Calculated properties

We ran r²SCAN on Si2CGe (P-4m2) (at a pressure of 2.5 GPa) and found that its average volume per atom is 14.8 Å3/atom.
We ran rVV10 on ZrSnSSe3 (P3m1) (at a pressure of 1 GPa) and found that its lowest optical phonon frequency at Γ (imaginary shown as negative) is 26.44 cm-1.
We ran r²SCAN on BaZrSe3 (Pm-3m) and found that its average volume per atom is 29.1 Å3/atom.
When ZrVSb (I4/mmm) is calculated with r2SCAN+SOC, the density of states N(E) averaged over approximately EF ± 0.2 eV is 0.567 states/eV per atom.
When AlSb2O4Br (P4/mmm) is calculated with r²SCAN, the average volume per atom is 14.5 Å3/atom.
We ran SCAN on MoI6 (R-3) (at a pressure of 8 GPa) and found that its density of states N(E) averaged over approximately EF ± 0.2 eV is 0.514 states/eV per atom.
When Rb2K2CdSb2 (R-3m) is calculated with PBEsol, the formation energy per atom is -0.39 eV atom⁻¹.
When CsRbYInO4 (P2/m) is calculated with r²SCAN, the static dielectric constant κ is 14.4.